Simulation summary

Within a mean-field microkinetic model on RPBE//rev-vdW-DF2 (worse than guessing on published processes), thermal Rh ALD on a Rh(111) substrate (precursor: Rh(EtCp)(CO)2, first co-reactant: NH3, second co-reactant: H2) (doses: 10 Pa for 2 s then 100 Pa for 10 s then 100 Pa for 10 s, with 5 s purges) (remark: this model missed its lab check; the model has no sink for the precursor's carbon, so any that stays limits growth; unlimited, CVD-like growth from an endless supply of gas, with solid C favoured; may be a numerical spike) is found to have a net Rh atom uptake per ALD cycle at 100 °C of 4.2 atoms/nm² and a net Rh atom uptake per ALD cycle at 200 °C of 4.9 atoms/nm².
OH-covered Ni/Si-terminated NiSi(111) (1.16 nm² cell) was studied in r2SCAN+rVV10//rev-vdW-DF2 (remark: not checked against measurements; the surface itself rearranges; may be far too high, as forms that rebuild the surface were set aside), where its average formation energy per adsorbate with respect to H2O and H2 gases, 13.8 adsorbates/nm² equals -1.03 eV and its average formation energy per adsorbate with respect to H2O and H2 gases, 14.7 adsorbates/nm² equals -1.00 eV.
the •Si≡Si3 defect near the SiO2/Si(001) interface (0.7 Å into the Si from interface 2, total charge +1, reaction: Si-H + H in a bond of the channel → bare Si + H2) was studied in HISS + transition-state theory with a kT/h prefactor (remark: one path at one site in one model; an end point may not be fully relaxed; the reactants have a lower arrangement; the same calculation in HSE06 missed its lab check), where its log10(k_f/s⁻¹) with zero-point energy correction at 125 °C equals 3.7 and its log10(k_f/s⁻¹) with zero-point energy correction at 400 °C equals 7.7.
H transfer to the surface (Si3H8* → SiH3SiHSiH3* + H*) on the Si-terminated (112) slab of tetragonal MoSi2 with a preadsorbed O layer of 12.1 atoms nm⁻² (1.24 nm² cell) was studied in optB88-vdW//rev-vdW-DF2 (remark: the same calculation in rev-vdW-DF2 missed its lab check on clean surfaces' barriers; the layer has a lower arrangement that the search missed; the surface itself rearranges; may include a further rebuilding of the surface; it binds differently on the clean surface), where its ΔΔE_TS (covered − clean, each vs. gas phase) equals 0.57 eV.
Within HISS, an interstitially incorporated O2 molecule in amorphous InGaZnO4 prepared by melt quenching at 3 K/ps (mean over sites beside voids, Fermi level at the conduction band minimum, against O2 gas) (remark: a learned potential made the glass; not checked against measurements, and a related check on crystals missed; without dispersion) is found to have a formation energy at charge 0 of 1.02 eV, a formation energy at charge -1 of -0.08 eV and a formation energy at charge -2 of -0.94 eV.
Within ωB97M-V//ωB97X-D3(BJ), the formation of WH(BH2O)F4 from WOF4 and BH3 via gas-phase addition (remark: not checked against measurements) is found to have a TS enthalpy at 298 K relative to separated reactants (singlet pathway, step 1 of 2) of 1.1 kJ mol⁻¹.
the gas-phase reaction W(NtBu)2(OiPr)2 → W(NtBu)2(OH)(OiPr) + propene was studied in ωB97M(2)//PBE0-D3(BJ) (remark: not checked against measurements), where its enthalpy of reaction at 298 K equals 76.9 kJ mol⁻¹.
W(CO)6 adsorbed on α-quartz SiO2(0001) with 9.7 geminal silanols per nm² (coverage 0.70 per nm², intact) was studied in r2SCAN+rVV10, where its Bader charge on the adsorbate (net, positive for electron loss) equals -0.01 e and its vacuum energy level shift on adsorption equals -0.07 eV.
Within HSE06, the Sn–vacancy pair (Sn_Ge–v_Ge) in diamond-cubic Ge (net spin 1 μB at charge -1 and 0 μB at charge -2) (remark: it has rearranged away from the named sites; depends on the cell's size; from an extrapolated curve; such barriers missed their lab check, and real ones can be far lower) is found to have a classical barrier to electron trapping by the defect in charge state -1, from configuration-coordinate curves of 1.44 eV.
Within PBEsol, a 4-atom Au cluster on bare Ti-terminated TiN(111) (unreacted with the surface) (remark: the same calculation in r2SCAN+rVV10 missed its lab check; the slab's magnetism may be an artefact) is found to have an energy of the heaped or upright form less the flat-lying form of 1.51 eV.
The band of the umbrella of CH3 bonded to Si (one mode per cell) at the reacting site after the step N-H* + SiMe2(NMe2)2 → N-SiMe(NMe2)2* + CH4 on β-Si3N4(0001) covered with NH2 (6.0 nm⁻²) and NH (6.0 nm⁻²) (1.5 nm² cell) was studied in PBEsol (remark: such values missed their lab check in r2SCAN+rVV10; the product may have lower forms), where its harmonic frequency equals 1207 cm-1.
Within r2SCAN, an O atom (bonded to 2 In and 2 Zn; 3.50 Å from the defect) at interstitial H (charge -1; as a hydroxyl; nearest metals Zn at 2.2 Å, Zn at 2.3 Å, In at 2.5 Å, In at 2.6 Å and In at 2.6 Å) in non-crystalline In-Zn oxide of metal composition In:Zn = 1:3 (remark: not checked against measurements; a learned potential made the glass; it may ionize in a larger cell; metals trap two of the electrons, and in HSE06 such forms are almost never as stable as charge +1; includes a lasting rearrangement of the glass; without the cell's charged background, about 0.2 eV higher per unit of positive charge; with the core hole its sign may differ) is found to have an O 1s BE shift (initial state only) vs. mean O BE of the defect-free film of -0.29 eV and an initial-state O 1s core-level binding energy shift relative to the same atom in the defect-free structure of -0.32 eV.
The initial uptake of HfCl4 after the inhibitor butylphosphonic acid (100 Pa; a layer with a one-molecule gap in each cell wherever it stays) on adsorbate-free C54-TiSi2(001) with respect to amorphous SiO2 with 4.1 surface OH groups/nm² (precursor at 10 Pa) was studied in transition-state theory on rev-vdW-DF2//r2SCAN+rVV10 (no better than guessing on published processes) (remark: this method missed its lab check on sticking probabilities; first steps on ideal surfaces, not a film's selectivity; one patch of a glass that a learned potential made; the limits are for a further step that takes 1 s or no time; the slab has a lower form; this approach missed its lab check on selectivity; uptake on SiO2 may be too high; uptake on TiSi2(001) is rough), where its lower limit of log10 of the uptake rate on TiSi2(001) over that on SiO2 at 250 °C equals -5.0 and its upper end of the estimated range of log10 of the TiSi2(001)-to-SiO2 uptake rate ratio at 250 °C equals 0.0.
Within r2SCAN+rVV10, MgCp2 adsorbed on bare Co(0001) (coverage 1.19 per nm², reacted: split into MgC5H5 (on Co) and C5H5 (on Co), 5 Mg-C bonds opened) (remark: this method missed its lab check; other products may be lower) is found to have an E_ads for reactive adsorption from the gas phase (negative if exothermic) of -2.63 eV.
Within optB88-vdW//r2SCAN+rVV10, the reaction HfCl4 → HfCl3* + Cl* on bare amorphous HfO2 (1.19 nm² cell) (remark: r2SCAN+rVV10 missed its lab check on barriers; an unconfirmed saddle; one patch of a glass that a learned potential made; other bonds change too) is found to have a transition-state energy relative to the separated reactants of -3.40 eV.
Within r2SCAN+rVV10, the reaction GeCl2(g) → GeCl2* (addition to dangling bonds; the Ge atom bridges the two sites) at two neighbouring atoms of a step's edge (bare Si and bare Si) on stepped silicon (001)-(2×1) surface, nonrebonded SB edge structure, all other surface sites capped by H (4.73 nm² cell) (remark: this method missed its lab check on barriers; a spin crossing wasn't calculated; no saddle was found; the barrier from the intact adsorbed state is unknown) is found to have a reaction barrier referenced to the starting point of the path of 0.00 eV.
Within a collision-limit estimate on ωB97M(2)//PBE0-D3(BJ), the gas-phase reaction SiCl → Si + Cl (remark: not checked against measurements) is found to have a log10 of an upper bound on the high-pressure rate constant in s⁻¹ at 200 °C of -31.5, a log10 of an upper bound on the high-pressure rate constant in s⁻¹ at 300 °C of -23.4 and a log10 of an upper bound on the high-pressure rate constant in s⁻¹ at 400 °C of -17.7.
An O atom (bonded to 4 In at 2.11 to 2.46 Å) in non-crystalline In-Zn oxide of metal composition In:Zn = 1:1 (defect-free, quenched sample 3) was studied in HSE06 on r2SCAN geometries (remark: such values missed their lab check; a learned potential made the glass), where its electric quadrupole coupling constant C_Q of the O-17 nucleus equals 2.80 MHz.
Within ωB97M-V/C-PCM//B3LYP-D4, Si-Cl scission by OH⁻ (aq., Si(SiH3)3-Cl cluster for post-halogen-etch Si) (3 further explicit waters, etchant at 1 mol/L, direct path with no adduct) (remark: this method missed its lab check) is found to have a G(reactant complex) − G(separated reactants) at 25 °C of 42.9 kJ mol⁻¹ and a Gibbs free energy change from the separated reactants to the product complex at 25 °C of -82.6 kJ mol⁻¹.
The reaction Si-O + HBr → Si-Br + H-O of one molecule with one Si-O bond in bridged organosilica glass (SiCOH) with 25% CH2 and 75% O bridges (simulated as Si32C16O48H32) (at one 1.63 Å bond picked for a low transition state, with the attacked Si bonded to 3 O and 1 C, and the leaving O to 2 Si at an angle of 130° to the bond) was studied in rev-vdW-DF2 on r2SCAN+rVV10 geometries (remark: barely checked against measurements; the glass is a bond-switching model; probably about 0.2 eV too low, to judge by coupled cluster on molecules; the attacked bond doesn't fully break), where its relative TS energy ΔE_TS (w.r.t. the gas-phase reactant and guest-free glass) equals 0.75 eV and its ΔE‡ relative to the molecule's lowest minimum beside the bond equals 1.00 eV.
Within TASK on r2SCAN geometries, Sb-doped SnO2 (P42/mnm, 4.17% of Sn sites substituted, 1.1×10²¹ cm⁻³) (periodic array of neutral dopants, at the undoped r2SCAN lattice, no spin-orbit coupling) (remark: the same calculation in HSE06 missed its lab check) is found to have a calculated doping-induced band gap change between the host-like band edges of -0.170 eV.
An isolated [110] wire in vacuum, 0.76 nm in diameter, of cubic Cu (#225) (10 atoms per repeat) was studied in RPBE on rescaled r2SCAN geometries, where its density of states at the Fermi level equals 0.351 states/(eV atom).
Re on W's site beside O on Se's site in free-standing monolayer 2H-WSe2 was studied in rev-vdW-DF2 (remark: not checked against measurements), where its formation energy when neutral (from hcp Re, O2 gas, bcc W and solid Se) equals -0.11 eV.
gaseous TaCl3(OH)⁺ (singlet, cation of: trichloro(hydroxo)tantalum) was studied in ωB97X-D3(BJ), where its Ta(center)–Cl(ligand) distance equals 2.214 Å, its tantalum–oxygen distance equals 1.802 Å, its θ(Cl–Ta–Cl) equals 109 deg and its bond angle ∠(Cl–Ta–O) equals 110 deg.